{"formula": "zinc-blende BP", "sg": "F-43m", "case": "under 8 GPa", "xc": "GFN1-xTB (tight binding)", "m_e* [m₀]": 0.51, "expt.": "BP (zincblende, F-43m) at ambient pressure: electron mass 0.67 m_e (300 K)"}